Computed values

compound & space group & case & method & remark & result \\
\hline
bulk GaSb (F-43m) in which 3.12% of the gallium sites are occupied by beryllium (impurity density 5.5×10²⁰ cm⁻³) & - & ordered neutral dopants, r2SCAN+rVV10 lattice parameters of the pristine host, spin-orbit coupling neglected & TASK on r2SCAN geometries & not checked against measurements & Fermi level position below the valence band maximum 0.267 eV; distance of the Fermi level below the bottom of the conduction band 1.202 eV \\
rutile SnO2 & P42/mnm & Nb on Sn's site next to a vacancy of Sn, charge -2, spin 1/2, about C1 symmetry, nucleus: Sn with 6 O at 2.02 to 2.07 Å, 2.06 Å from the atom with the most spin & hybrid DFT (HSE06) & - & Voronoi spin population of the atom -0.007 electrons; atomic s spin population ρ$_{s}$ (PAW sphere) -0.006 electrons; spin-up minus spin-down p occupation in the atom's PAW sphere -0.008 electrons; f component of the site's PAW-sphere spin magnetisation 0.003 electrons \\
Ti$_{2}$N & P4$_{2}$/mnm & Br at a vacancy trap on the N sublattice, bromine with 6 Ti in its first coordination shell & DFT (r2SCAN) & - & lowest of the three local vibrational mode energies of Br (host atoms fixed) 31 meV; second-lowest of the three local vibrational mode energies of Br (host atoms fixed) 37 meV; highest of the three localised-mode energies of bromine (frozen host) 37 meV \\
H/Si(001)-(2×1) (fully covered apart from the reacting sites) & - & gain peak (mostly the symmetric C-H stretch of CH3 bonded to Si) in the infrared difference spectrum (after less before, reacting groups only, field normal to the surface, 20 cm-1 line width) of the step SiH3CH3(g) → SiH3* + CH3* (at the two atoms of one dimer (bare Si and bare Ge)), supercell cross-section 2.4 nm² & r2SCAN+rVV10 & the product may have lower forms & vibrational frequency in the harmonic approximation 3012 cm-1 \\
second transition state in the aqueous cleavage of the Si-Si bond of Si(OH)3-Si(OH)3 (a cluster model of silicon) by HF2⁻ & - & 3 further explicit waters, etchant at 1 mol/L, associative path; at this point: Si-Si breaks & B3LYP-D4/C-PCM & - & Si-Si bond distance (bond to the leaving group) 3.107 Å; imaginary frequency magnitude 106 cm-1 \\
5-atom Nb cluster on TiN(111) capped by 1 ML NH occupying the N sites of the following layer & - & putative global minimum, unreacted with the surface & RPBE & the same calculation in r2SCAN+rVV10 missed its lab check; a much lower form may have been missed; a larger cell may hold a lower, longer shape; rests on an intact structure that is metastable against reacting with the surface; an idealized termination; the flat form isn't level & per-atom dissociation energy of the supported cluster into isolated adatoms 0.37 eV; ΔE for detaching one adatom to infinite separation on the surface 0.31 eV; excess energy per atom relative to the bulk metal 1.79 eV; per-atom atomisation energy of the adsorbed cluster into gas-phase atoms, leaving the clean slab 4.59 eV; energy cost of dividing into two surface-bound clusters with 3 and 2 atoms 0.79 eV \\
4H-SiC & - & sulfur–fluorine defect pair (S$_{\mathrm{C}}$–F$_{\mathrm{i}}$), 4H, q = -1, C site (4 × Si at 1.88–1.90 Å) & DFT (r2SCAN) & - & atoms-in-molecules (AIM) charge of one carbon atom 3.5 Å from the defect's center -2.70 e; atoms-in-molecules (AIM) charge of one carbon atom 3.8 Å from the defect's center -2.79 e; atoms-in-molecules (AIM) charge of one carbon atom 4.0 Å from the defect's center -2.81 e; atoms-in-molecules (AIM) charge of one silicon atom 4.4 Å from the defect's center 2.75 e; atoms-in-molecules (AIM) charge of one carbon atom 5.6 Å from the defect's center -2.73 e \\
Co & Fm-3m & Nb on Co's site & DFT-PBEsol & the same calculation in RPBE missed its lab check & defect relaxation volume 5.0 Å³; rate of change of formation energy with (111) in-plane biaxial tensile strain -109 meV/%; strain derivative of the defect formation energy under uniaxial tension along [100] -20 meV/% \\
In monomer on Al(110) & - & - & transition-state theory on r2SCAN+rVV10 & this method missed its lab check on barriers; the prefactor is assumed, and may be tenfold off & rate per path of the adatom exchange mechanism with a surface-layer atom at 25 °C 80 s⁻¹; rate per path of the adatom exchange mechanism with a surface-layer atom at 100 °C 9600 s⁻¹; rate per path of the adatom exchange mechanism with a surface-layer atom at 250 °C 2.3e+06 s⁻¹; rate per path of the adatom exchange mechanism with a surface-layer atom at 400 °C 4.7e+07 s⁻¹ \\
amorphous In-Ga-Zn oxide (In:Ga:Zn = 2:3:1) & - & In atom (bonded to 6 O; to 4 O without the defect; 2.61 Å from the defect) at interstitial H (charge +1; as a hydroxyl; nearest metals Ga at 2.5 Å, In at 2.6 Å, Zn at 2.7 Å, In at 2.8 Å and Ga at 2.8 Å) & DFT (r2SCAN) & not checked against measurements; a learned potential made the glass; without the cell's charged background, about 0.2 eV higher per unit of positive charge; with the core hole its sign may differ & initial-state In 1s core-level binding energy shift relative to the In average in the defect-free film 0.15 eV; change in the atom's initial-state In 1s binding energy on introducing the defect 0.42 eV \\
amorphous In-Ga-Zn oxide (In:Ga:Zn = 1:3:6) & - & H atom (neighbours Zn at 1.64 Å (which has 3 O), Zn at 1.69 Å (3 O); nearest O at 2.87 and 2.89 Å) at an O vacancy holding one H (charge +1; as H on metal; the missing O was bonded to 4 Zn; nearest metals Zn at 1.8 Å, Zn at 2.1 Å, Zn at 2.7 Å, Zn at 2.8 Å and Ga at 3.5 Å) & DFT (r2SCAN) & such values missed their lab check, which had only other elements; a learned potential made the glass & ²H C_Q 0.065 MHz; quadrupolar asymmetry parameter η$_{Q}$ 0.44 \\
gaseous GaMe3(py) & - & name: trimethyl(pyridine)gallium & binary-encounter-Bethe (BEB) theory on Hartree-Fock orbitals with an ωB97M-V threshold & not checked against measurements & total electron-impact ionization cross section at 10 eV 0.341 Å²; total electron-impact ionization cross section at 12 eV 1.27 Å²; total electron-impact ionization cross section at 15 eV 3.55 Å²; total electron-impact ionization cross section at 20 eV 8.62 Å²; total electron-impact ionization cross section at 30 eV 16.1 Å²; total electron-impact ionization cross section at 50 eV 22.5 Å² \\
β-phase Ga$_{2}$O$_{3}$ (010) facet with a hydroxyl layer of 5.8 terminally bound and 5.8 bridge-bonded OH per nm² & - & surface O atom (bonded to 2 Ga, and to Ga of the adsorbate; 1.7 Å below the adsorbate-free surface's top heavy atom) beside the adsorbed product of the step O-H* + GaEt3 → O-GaEt2* + C2H6, coverage = 0.73/nm2 & r2SCAN ΔSCF on r2SCAN+rVV10 geometries & its lab check passed, but had no case like this; the product may have lower forms & binding energy E$_{b}$ of the oxygen 1s level with respect to the vacuum level of the surface without adsorbates (calibrated to one measured line) 535.91 eV; binding energy offset of the oxygen 1s photoemission peak from the substrate's own peak 0.17 eV; initial-state contribution to the O 1s core-level shift relative to the substrate peak 0.20 eV; final-state contribution to the O 1s core-level shift relative to the substrate peak -0.03 eV \\
substitutional silicon on an titanium site in a-Ti$_{35}$Al$_{15}$N$_{50}$ & - & average over sites & DFT (r2SCAN) & not checked against measurements; a learned potential made the glass; some hops don't start from their lowest state; only 2 sites gave a value; sites were chosen for an easy hop of the host's atom & energy gained on bringing a Ti vacancy from far away to a neighbouring site 0.11 eV; ΔQ relative to Ti self-diffusion (ΔE$_{m}$ − E$_{b}$, vacancy mechanism, E$_{b}$ > 0 for attraction) 0.16 eV \\
bare NiAl(110) surface & - & N atom (bonded to 2 C and Hf; one of 2 alike) of intact adsorbed HfCp(NMe2)3, coverage = 1.08/nm2 & r2SCAN ΔSCF on r2SCAN+rVV10 geometries & not checked against measurements; the hole is probably overscreened in this small cell; a charge-transfer final state, so the main line may lie higher & core-level N 1s binding-energy shift (relative to N bonded to 2 C and Hf in gaseous HfCp(NMe2)3, a mean over 3 such atoms, after adding the adsorbate-free surface's work function) 1.06 eV; final-state (screening) part of the N 1s shift (relative to N bonded to 2 C and Hf in gaseous HfCp(NMe2)3, a mean over 3 such atoms, after adding the adsorbate-free surface's work function) -0.89 eV \\
bilayer of WSiGeN4 (N-Si-N-W-N-Ge-N from the bottom) on WSi2N4 in AbBcBbA CaAbAaC stacking & - & site letters run upward, cations lowercase and anions uppercase, layers constrained to equal in-plane lattice constants & DFT (LDA) & not checked against measurements & relative energy with respect to AbBcBbA BcCaCcB stacking 0.03 meV per unit cell; d$_{int}$ (distance between the layers' facing atomic planes) 2.996 Å; change in electrostatic potential from the bottom vacuum to the top vacuum -692.5 mV; interlayer shear mode of rigid layers 14.1 cm-1; rigid-layer breathing mode frequency 22.7 cm-1 \\
amorphous gallium-zinc oxide (1:2 Ga:Zn) & - & O atom (bonded to 1 Ga and 2 Zn; to 2 Ga and 2 Zn without the defect; 3.14 Å from the defect) at interstitial H (charge -1; as a hydroxyl; nearest metals Zn at 2.4 Å, Zn at 2.5 Å, Zn at 2.6 Å, Zn at 2.6 Å and Ga at 3.2 Å) & DFT (r2SCAN) & such values missed their lab check; a learned potential made the glass; metals trap two of the electrons, and in HSE06 such forms are almost never as stable as charge +1; includes a lasting rearrangement of the glass & C_Q(¹⁷O) 4.57 MHz; quadrupolar asymmetry parameter η$_{Q}$ 0.25 \\
layered hexagonal (held flat) BeO with Zn on 50% of the cation sites & - & stress-free, one quasi-random Be24Zn24O48 cell & r2SCAN+rVV10 & not checked against measurements & lattice constant a 3.028 Å; lattice parameter c 4.786 Å \\
bare Mo(110) & - & O atom (bonded to C, and to Mo of the surface) of intact adsorbed Cr(CO)6, coverage 0.89 per nm² & PBEsol ΔSCF on r2SCAN+rVV10 geometries & not checked against measurements & BE(O 1s) + Φ(adsorbate-free surface) − BE(O 1s, O bonded to C in Cr(CO)$_{6}$ gas) -4.44 eV \\
amorphous indium-gallium oxide (2:1 In:Ga) & - & O atom (neighbours Ga at 1.92 Å (which has 5 O), Ga at 1.94 Å (4 O), In at 2.06 Å (5 O)), quenched structure 5, no defects, broadening of 1 eV, energy axis shifted so the ZnO peak matches experiment & r2SCAN with a full core hole & such values missed their lab check; a learned potential made the glass & X-ray absorption onset E$_{onset}$ at the O K edge (0.25 Mb criterion) 531.92 eV; spectral centroid E$_{c}$ of the oxygen K-edge absorption in the range 528 to 548 eV 538.45 eV; X-ray absorption peak energy E$_{p}$ (O K edge, 1st of 2 peaks) 534.2 eV; O K-edge photoabsorption peak location (no. 2 of 2) 537.2 eV \\
near-interface Si vacancy with added H at HfO$_{2}$ on Si(001) & - & d = 3.1 Å into Si, interface 1: upper Si(001)/HfO$_{2}$ & TASK & one site in one model; a metastable level in HSE06; the same calculation in HSE06 missed its lab check & E$_{t}$ − E$_{v}$ (0/-1), Si 0.62 eV \\
amorphous indium-gallium oxide (1:2 In:Ga) & - & O atom (bonded to 2 In and 1 Ga; 2.43 Å from the defect) at an O vacancy holding two H (charge 0; as two H on metals; the missing O was bonded to 2 Ga; nearest metals Ga at 1.7 Å, Ga at 1.9 Å, Ga at 2.6 Å, In at 3.4 Å and In at 3.5 Å) & HSE06 on r2SCAN geometries & such values missed their lab check; a learned potential made the glass; includes a lasting rearrangement of the glass & C_Q(¹⁷O) 5.68 MHz \\
the aqueous equilibrium [Ce(SO4)(H2O)7]²⁺ + SO4²⁻ ⇌ [Ce(SO4)2(H2O)5] + 2 H2O & - & ligand, in any protonation state: sulfate & ωB97M-V/SMD//B3LYP-D4 with no outer waters & this method missed its lab check; the method's mean absolute error on like measurements is 9.3 log units & decadic logarithm of the complexation constant at 25 °C 16.7; standard reaction free energy ΔG° at 25 °C -95.3 kJ mol⁻¹ \\
amorphous gallium-zinc oxide (2:1 Ga:Zn) & - & Zn atom (bonded to 3 O; to 4 O without the defect; 2.72 Å from the defect) at an O vacancy (charge +2; the missing O was bonded to 3 Ga and 1 Zn; nearest metals Ga at 2.4 Å, Ga at 2.4 Å, Ga at 2.5 Å, Zn at 2.7 Å and Zn at 3.0 Å) & LAK on r2SCAN geometries & such values missed their lab check; a learned potential made the glass; includes a lasting rearrangement of the glass & ⁶⁷Zn NQCC (C_Q) 60.4 MHz \\
B on C's site with added H near the interface of SiO2 on 4H-SiC(11-20) & - & 2.2 Å into the 4H-SiC from interface 1 & hybrid DFT (HSE06) & one site in one model; this method missed its lab check & 29Si isotropic hyperfine interaction at the main spin-bearing atom, charge state -1 -485.9 MHz \\
amorphous In-Zn oxide (In:Zn = 1:2) & - & O atom (bonded to 3 In and 1 Zn at 1.96 to 2.59 Å), defect-free, quenched sample 4 & LAK on r2SCAN geometries & such values missed their lab check; a learned potential made the glass & C_Q(¹⁷O) 2.26 MHz \\
hydroxylated α-Al2O3(0001), with 15.3 bridging OH per nm² & - & band of the rock of CH3 bonded to Si (the 2nd highest in wavenumber of 3 such; 2 modes per cell) at the reacting site before the step O-SiMe3* + AlMe3 → O-AlMe2* + SiMe4 (earlier: SiMe3(NMe2) binds at O-H and loses NMe2 as HNMe2), 1.4 nm² cell & rev-vdW-DF2 & not checked against measurements & surface-normal component of the infrared intensity per cell 2.9 km/mol \\
manganese interstitial in amorphous HfO$_{2}$ & - & defect charge +3, E$_{F}$ at mid-gap, mean over cells (lowest-energy site in each) & DFT (r2SCAN) & not checked against measurements; a learned potential made the glass; the glass settled further in some cells & solution energy referenced to bulk Mn -0.15 eV; E$_{sol}$ (ref. free Mn atom) -3.38 eV \\
rutile GeO$_{2}$ & P4$_{2}$/mnm & arsenic–vacancy defect pair (AsGe–VO), charge 0, spin 1/2, about Cs symmetry, nucleus: O with 2 Ge at 1.83 to 1.92 Å and 1 As at 1.97 Å, 1.92 Å from the atom with the most spin & r2SCAN on HSE06 geometries & this charge is never the stable one & ¹⁷O nuclear quadrupole coupling e²Qq/h 7.27 MHz; Voronoi spin population of the atom 0.084 electrons \\
Ti$_{5}$Si$_{3}$ & P6$_{3}$/mcm & interstitial bromine (Br$_{\mathrm{i}}$), at 1 bar Br$_{2}$, assuming no compound formation & r2SCAN+rVV10 on rescaled r2SCAN geometries & not checked against measurements; beyond the dilute limit, so only a formal value & base-10 logarithm of the solid solubility of bromine at 100 °C in atoms per matrix atom -0.1 \\
amorphous indium gallium zinc oxide with an atomic ratio of In:Ga:Zn = 1:1:2 & - & O atom (bonded to 1 Ga and 3 Zn; 2.99 Å from the defect) at an O vacancy holding two H (charge +2; as one H on metal and a hydroxyl; the missing O was bonded to 2 In and 2 Zn; nearest metals Zn at 1.9 Å, In at 2.2 Å, In at 2.5 Å, Zn at 2.6 Å and Ga at 3.3 Å) & HSE06 on r2SCAN geometries & such values missed their lab check; a learned potential made the glass & C_Q(¹⁷O) 4.26 MHz \\
the reaction Hf(N(CH3)2)3(NH3)* → Hf(HN(CH3)2)(N(CH3)2)2(NH2)* on Hf/N-terminated HfN(100) & - & - & rev-vdW-DF2 & this method puts whole depositions too far uphill & energy of reaction with all species adsorbed separately -0.68 eV \\